At the HSE06 ΔSCF on r²SCAN+rVV10 geometries level, an N atom (in C7H12HfNO2; bonded to 2 C and Hf; accepting an H bond from O) of the adsorbed product of the step O-Hf(C5H5)(NMe2)2* + H2O2 → O-Hf(C5H5)(NMe2)(OOH)* + HNMe2 (earlier: HfCp(NMe2)3 binds at O-H and loses NMe2 as HNMe2) on α-cristobalite SiO$_{2}$(101) with 4.9 Q³ silanols/nm² (coverage = 0.61/nm2) (remark: its lab check passed, but had no case like this; the product may have lower forms) shows a core-level N 1s binding energy (from the vacuum level of the adsorbate-free surface, calibrated to one measured line) of 403.27 eV.
According to r²SCAN-D4//ωB97X-D3(BJ), the gas-phase dissociative ionization e⁻ + GaH2(OSiMe3) → GaH2⁺ + OSiMe3 + 2 e⁻ (remark: not checked against measurements) has a thermochemical threshold energy at 0 K of 11.71 eV.
According to r²SCAN on r²SCAN+rVV10 geometries, an unsupported (001) nanosheet comprising 4 cationic layers of m-HfO$_{2}$ (P21/c) (with 2 adsorbed H$_{2}$O per face in a 26 Å² surface unit cell) (remark: not checked against measurements) has an energy relative to the bulk monoclinic (P21/c) phase and free H2O at 0 K of -34.3 meV per cation.
At the r2SCAN level, cubic tungsten (W) in Im$\bar{3}$m (strained along the (100) plane normal, no lateral cell relaxation) (remark: past the first instability in r2SCAN) shows a strain energy (at 36% tensile strain) of 1579.6 meV/atom.
At the optB88-vdW//rev-vdW-DF2 level, Hf(NH)I$_{2}$* dissociation to Hf(NH)I* + I* on the HfN(100) surface exposing both Hf and N (remark: the same calculation in rev-vdW-DF2 missed its lab check; the program warned about an electronic state) shows an activation barrier from the adsorbed reactant of 0.23 eV.
According to CCSD(T)//ωB97X-D3(BJ), gaseous AgCl (name: silver monochloride) has a vertical ionization energy of 10.00 eV.
At the rev-vdW-DF2 level, Mo(CO)5 adsorbed on (112)-oriented, Si-terminated tetragonal MoSi2 after prior adsorption of 2.4 Cl atoms/nm² (1.65 nm² cell) shows a shortest bond from adsorbate Mo to surface Si of 2.64 Å, a longest Mo-C bond length within the adsorbate of 2.08 Å and a C-O bond length within the adsorbate of 1.15 Å.
At the PBE0-D3(BJ) level, the gas-phase reaction Al2Me6 → 2 AlMe3 shows a dissociation enthalpy at 298 K of 97.3 kJ/mol and a reaction entropy at 298 K and 1 bar of 202 J/(mol K).
According to transition-state theory on ωB97M-V//r²SCAN+rVV10, Mo(CO)6 adsorbed on a full inhibitor layer of butanoic acid (bound by nPrCOOH + OH* → C4H7O2* + H2O; 4.5 per nm²), less one molecule per cell, on amorphous Al$_{2}$O$_{3}$ surface with an OH density of 7.2 nm⁻² (1.11 nm² slab cell, gas phase at 10 Pa) (remark: not checked against measurements; one patch of a glass that a learned potential made; the reference layer relaxed to a lower form; the slab has a lower form; with estimated vibrations) has a log10 of the equilibrium fractional coverage by the intact molecule, ignoring reactions (250 °C) of -4.0.
At the RPBE ΔSCF on r²SCAN+rVV10 geometries level, a C atom (in C2H5; bonded to 2 H and C, and to O of the surface) of reacted GaEt3 (split into C2H5Ga (on Ir and O), C2H5 (on O) and C2H5 (on Ir)) on Ir(111), with a quarter layer of O in fcc hollows (2×2) (coverage 0.98 per nm²) (remark: not checked against measurements; other products may be lower) shows a core-level C 1s binding-energy shift (relative to C bonded to 2 H, C and Ga in gaseous GaEt3, after adding the adsorbate-free surface's work function) of 1.41 eV.
According to RPBE ΔSCF on r²SCAN+rVV10 geometries, a surface Mo atom (bonded to H and 10 Mo, and to C of the adsorbate; level with the adsorbate-free surface's top heavy atom) beside the adsorbed product of the step ZnEt* → Zn* + Et* (earlier: ZnEt2 dissociates at its bond to Et) on pristine molybdenum (110) substrate (coverage = 0.89/nm2) (remark: its lab check passed, but had no case like this; the product may have lower forms) has a core-level Mo 3d5/2 binding energy (from the Fermi level, calibrated to one measured line) of 227.75 eV and a core-level Mo 3d5/2 binding-energy shift (relative to the substrate's own line) of -0.15 eV.
According to r²SCAN+rVV10, Er in place of Hf at the 180° domain wall on (010) in polar orthorhombic (Pca21) Hf0.5Zr0.5O2 (with the tetragonal pattern reversed and the polar layers in register, which is locally Pbca, cations ordered in planes that alternate along c, charge -1, defect at (0, 0, 0) of the non-polar parent's cell, one defect per 53 Å² of wall, wall moving with oxygen crossing the cation plane) (remark: not checked against measurements; uncorrected for its images' field, which can attract the wall) has a barrier for the wall to step through the defect (easier direction) of 0.822 eV, a barrier for the wall to step through the defect (harder direction) of 0.861 eV, a highest overall climb for the wall to pass the defect (easier direction) of 0.822 eV and a highest overall climb for the wall to pass the defect (harder direction) of 0.861 eV.